The O atom (of those within 4 Å) whose 1s level changes most at interstitial H (charge -1) in amorphous phase of InGaZnO4 (270 K/ps quench) was studied in HSE06 on r²SCAN geometries (remark: such values missed their lab check; a learned potential made the glass; some sites aren't minima in HSE06; some sites include a lasting rearrangement of the glass; most sites probably have a lower form), where its site-averaged magnitude of C_Q for ¹⁷O (32 sites) equals 4.31 MHz, its unsigned ¹⁷O QCC (C_Q), min. over 32 sites equals 1.72 MHz, its unsigned ¹⁷O QCC (C_Q), max. over 32 sites equals 6.60 MHz, its SD (1σ) of abs(C_Q) for ¹⁷O over 32 sites equals 1.60 MHz, its site-averaged magnitude of C_Q for ¹⁷O coordinated to 1 Ga and 3 Zn (3 sites) equals 2.85 MHz and its site-averaged magnitude of C_Q for ¹⁷O coordinated to 2 In and 1 Ga (6 sites) equals 5.37 MHz.
Within DFT-r2SCAN, the O atom (of those within 4 Å) whose 1s level changes most at an O vacancy (charge 0) in a-Ga-Zn-O (cation ratio Ga:Zn = 5:1) (remark: such values missed their lab check; a learned potential made the glass) is found to have a site-averaged magnitude of C_Q for ¹⁷O (7 sites) of 4.61 MHz, an unsigned ¹⁷O QCC (C_Q), min. over 7 sites of 2.29 MHz, an unsigned ¹⁷O QCC (C_Q), max. over 7 sites of 5.61 MHz and a SD (1σ) of abs(C_Q) for ¹⁷O over 7 sites of 1.20 MHz.
Within HSE06 on r²SCAN geometries, the O atom (of those within 4 Å) whose 1s level changes most at an O vacancy holding two H (charge 0) in In-Ga-Zn oxide (amorphous, 5:1:3 metal atomic ratio) (remark: such values missed their lab check; a learned potential made the glass; some sites include a lasting rearrangement of the glass) is found to have a site-averaged magnitude of C_Q for ¹⁷O (4 sites) of 3.01 MHz, an unsigned ¹⁷O QCC (C_Q), min. over 4 sites of 1.82 MHz, an unsigned ¹⁷O QCC (C_Q), max. over 4 sites of 4.93 MHz and a SD (1σ) of abs(C_Q) for ¹⁷O over 4 sites of 1.46 MHz.
Within DFT-r2SCAN, the O atom (of those within 4 Å) whose 1s level changes most at an O vacancy holding one H (charge -1; with two electrons trapped on metals) in a-In-Ga-O (cation ratio In:Ga = 3:1) (remark: such values missed their lab check; a learned potential made the glass; most sites may ionize in a larger cell; some sites include a lasting rearrangement of the glass; most sites are probably less stable than at charge +1) is found to have a site-averaged magnitude of C_Q for ¹⁷O (9 sites) of 4.09 MHz, an unsigned ¹⁷O QCC (C_Q), min. over 9 sites of 2.27 MHz, an unsigned ¹⁷O QCC (C_Q), max. over 9 sites of 5.67 MHz, a SD (1σ) of abs(C_Q) for ¹⁷O over 9 sites of 1.21 MHz, a site-averaged magnitude of C_Q for ¹⁷O coordinated to 2 In and 1 Ga (4 sites) of 4.44 MHz and a size of the quadrupole coupling C_Q of ¹⁷O (mean over the 4 sites where it's bonded to 3 In) of 4.18 MHz.
The O atom (of those within 4 Å) whose 1s level changes most at an O vacancy holding two H (charge 0) in amorphous In2O3 was studied in DFT-r2SCAN (remark: such values missed their lab check; a learned potential made the glass; some sites aren't minima in HSE06; some sites include a lasting rearrangement of the glass), where its site-averaged magnitude of C_Q for ¹⁷O (4 sites) equals 3.75 MHz, its unsigned ¹⁷O QCC (C_Q), min. over 4 sites equals 2.67 MHz, its unsigned ¹⁷O QCC (C_Q), max. over 4 sites equals 5.52 MHz and its SD (1σ) of abs(C_Q) for ¹⁷O over 4 sites equals 1.23 MHz.
Within HSE06 on r²SCAN geometries, a hydroxyl's O at interstitial H (charge +1) in amorphous In-Ga-Zn oxide (In:Ga:Zn = 2:1:2) (remark: such values missed their lab check; a learned potential made the glass; some sites aren't minima in HSE06; some sites include a lasting rearrangement of the glass) is found to have a site-averaged magnitude of C_Q for ¹⁷O (14 sites) of 5.01 MHz, an unsigned ¹⁷O QCC (C_Q), min. over 14 sites of 3.62 MHz, an unsigned ¹⁷O QCC (C_Q), max. over 14 sites of 6.61 MHz, a SD (1σ) of abs(C_Q) for ¹⁷O over 14 sites of 0.78 MHz, a site-averaged magnitude of C_Q for ¹⁷O coordinated to 2 In and 1 Zn (3 sites) of 4.45 MHz and a site-averaged magnitude of C_Q for ¹⁷O coordinated to 1 In and 1 Zn (3 sites) of 5.16 MHz.
Within DFT-r2SCAN, the O atom (of those within 4 Å) whose 1s level changes most at interstitial H (charge -1) in In-Ga-Zn oxide (amorphous, 1:4:1 metal atomic ratio) (remark: such values missed their lab check; a learned potential made the glass; some sites include a lasting rearrangement of the glass; most sites probably have a lower form) is found to have a site-averaged magnitude of C_Q for ¹⁷O (8 sites) of 5.14 MHz, an unsigned ¹⁷O QCC (C_Q), min. over 8 sites of 3.65 MHz, an unsigned ¹⁷O QCC (C_Q), max. over 8 sites of 5.81 MHz and a SD (1σ) of abs(C_Q) for ¹⁷O over 8 sites of 0.68 MHz.
Within LAK on r²SCAN geometries, a hydroxyl's O at interstitial H (charge -1; with two electrons trapped on metals) in In-Ga-Zn oxide (amorphous, 4:2:3 metal atomic ratio) (remark: such values missed their lab check; a learned potential made the glass; most sites may ionize in a larger cell; some sites include a lasting rearrangement of the glass; most sites are probably less stable than at charge +1) is found to have a site-averaged magnitude of C_Q for ¹⁷O (23 sites) of 5.48 MHz, an unsigned ¹⁷O QCC (C_Q), min. over 23 sites of 2.81 MHz, an unsigned ¹⁷O QCC (C_Q), max. over 23 sites of 6.89 MHz, a SD (1σ) of abs(C_Q) for ¹⁷O over 23 sites of 0.98 MHz, a site-averaged magnitude of C_Q for ¹⁷O coordinated to 1 Ga and 1 Zn (3 sites) of 5.58 MHz and a size of the quadrupole coupling C_Q of ¹⁷O (mean over the 4 sites where it's bonded to 2 In) of 5.93 MHz.
Within HSE06 on r²SCAN geometries, a hydroxyl's O at interstitial H (charge -1; with two electrons trapped on metals) in a-In-Ga-O (cation ratio In:Ga = 1:1) (remark: such values missed their lab check; a learned potential made the glass; some sites may ionize in a larger cell; some sites aren't minima in HSE06; most sites include a lasting rearrangement of the glass; most sites are probably less stable than at charge +1) is found to have a site-averaged magnitude of C_Q for ¹⁷O (16 sites) of 5.13 MHz, an unsigned ¹⁷O QCC (C_Q), min. over 16 sites of 3.57 MHz, an unsigned ¹⁷O QCC (C_Q), max. over 16 sites of 7.09 MHz, a SD (1σ) of abs(C_Q) for ¹⁷O over 16 sites of 0.90 MHz, a site-averaged magnitude of C_Q for ¹⁷O coordinated to 2 In and 1 Ga (3 sites) of 4.55 MHz and a size of the quadrupole coupling C_Q of ¹⁷O (mean over the 4 sites where it's bonded to 3 In) of 5.41 MHz.
A hydroxyl's O at an O vacancy holding two H (charge +2) in amorphous In-Zn oxide (In:Zn = 1:1) was studied in DFT-r2SCAN (remark: such values missed their lab check; a learned potential made the glass; some sites aren't minima in HSE06), where its site-averaged magnitude of C_Q for ¹⁷O (4 sites) equals 5.03 MHz, its unsigned ¹⁷O QCC (C_Q), min. over 4 sites equals 3.98 MHz, its unsigned ¹⁷O QCC (C_Q), max. over 4 sites equals 5.76 MHz and its SD (1σ) of abs(C_Q) for ¹⁷O over 4 sites equals 0.81 MHz.
The O atom (of those within 4 Å) whose 1s level changes most at an O vacancy (charge +2) in amorphous In-Ga-Zn oxide (In:Ga:Zn = 5:1:6) was studied in HSE06 on r²SCAN geometries (remark: such values missed their lab check; a learned potential made the glass; some sites aren't minima in HSE06; some sites include a lasting rearrangement of the glass), where its site-averaged magnitude of C_Q for ¹⁷O (16 sites) equals 3.73 MHz, its unsigned ¹⁷O QCC (C_Q), min. over 16 sites equals 1.14 MHz, its unsigned ¹⁷O QCC (C_Q), max. over 16 sites equals 5.99 MHz and its SD (1σ) of abs(C_Q) for ¹⁷O over 16 sites equals 1.47 MHz.
Within LAK on r²SCAN geometries, the O atom (of those within 4 Å) whose 1s level changes most at an O vacancy holding one H (charge -1; with two electrons trapped on metals) in a-In-Zn-O (cation ratio In:Zn = 2:1) (remark: such values missed their lab check; a learned potential made the glass; most sites may ionize in a larger cell; some sites aren't minima in HSE06; most sites include a lasting rearrangement of the glass; most sites are probably less stable than at charge +1) is found to have a site-averaged magnitude of C_Q for ¹⁷O (4 sites) of 3.46 MHz, an unsigned ¹⁷O QCC (C_Q), min. over 4 sites of 2.59 MHz, an unsigned ¹⁷O QCC (C_Q), max. over 4 sites of 4.79 MHz and a SD (1σ) of abs(C_Q) for ¹⁷O over 4 sites of 0.99 MHz.
Within DFT-r2SCAN, a hydroxyl's O at interstitial H (charge +1) in In-Ga-Zn oxide (amorphous, 2:1:1 metal atomic ratio) (remark: such values missed their lab check; a learned potential made the glass; some sites aren't minima in HSE06; some sites include a lasting rearrangement of the glass) is found to have a size of the quadrupole coupling C_Q of ¹⁷O (mean over the 4 sites where it's bonded to 1 In, 1 Ga and 1 Zn) of 4.07 MHz.
A hydroxyl's O at interstitial H (charge -1; with two electrons trapped on metals) in amorphous In-Ga-Zn oxide (In:Ga:Zn = 3:1:2) was studied in DFT-r2SCAN (remark: such values missed their lab check; a learned potential made the glass; most sites may ionize in a larger cell; some sites aren't minima in HSE06; some sites include a lasting rearrangement of the glass; most sites are probably less stable than at charge +1), where its site-averaged magnitude of C_Q for ¹⁷O (20 sites) equals 5.69 MHz, its unsigned ¹⁷O QCC (C_Q), min. over 20 sites equals 4.24 MHz, its unsigned ¹⁷O QCC (C_Q), max. over 20 sites equals 7.74 MHz, its SD (1σ) of abs(C_Q) for ¹⁷O over 20 sites equals 0.74 MHz, its site-averaged magnitude of C_Q for ¹⁷O coordinated to 2 In and 1 Zn (6 sites) equals 5.57 MHz and its site-averaged magnitude of C_Q for ¹⁷O coordinated to 1 In and 1 Ga (3 sites) equals 6.97 MHz.
The O atom (of those within 4 Å) whose 1s level changes most at an O vacancy (charge 0) in In-Ga-Zn oxide (amorphous, 1:2:1 metal atomic ratio) was studied in HSE06 on r²SCAN geometries (remark: such values missed their lab check; a learned potential made the glass; some sites include a lasting rearrangement of the glass), where its site-averaged magnitude of C_Q for ¹⁷O (16 sites) equals 4.99 MHz, its unsigned ¹⁷O QCC (C_Q), min. over 16 sites equals 2.60 MHz, its unsigned ¹⁷O QCC (C_Q), max. over 16 sites equals 6.46 MHz, its SD (1σ) of abs(C_Q) for ¹⁷O over 16 sites equals 1.31 MHz, its site-averaged magnitude of C_Q for ¹⁷O coordinated to 2 Ga and 1 Zn (4 sites) equals 5.75 MHz and its size of the quadrupole coupling C_Q of ¹⁷O (mean over the 4 sites where it's bonded to 1 In, 1 Ga and 1 Zn) equals 4.90 MHz.
Within DFT-r2SCAN, the O atom (of those within 4 Å) whose 1s level changes most at an O vacancy (charge 0) in a-In-Zn-O (cation ratio In:Zn = 1:5) (remark: such values missed their lab check; a learned potential made the glass; some sites may ionize in a larger cell) is found to have a site-averaged magnitude of C_Q for ¹⁷O (8 sites) of 2.75 MHz, an unsigned ¹⁷O QCC (C_Q), min. over 8 sites of 1.32 MHz, an unsigned ¹⁷O QCC (C_Q), max. over 8 sites of 4.25 MHz, a SD (1σ) of abs(C_Q) for ¹⁷O over 8 sites of 1.06 MHz, a site-averaged magnitude of C_Q for ¹⁷O coordinated to 1 In and 3 Zn (3 sites) of 3.29 MHz and a size of the quadrupole coupling C_Q of ¹⁷O (mean over the 3 sites where it's bonded to 4 Zn) of 2.22 MHz.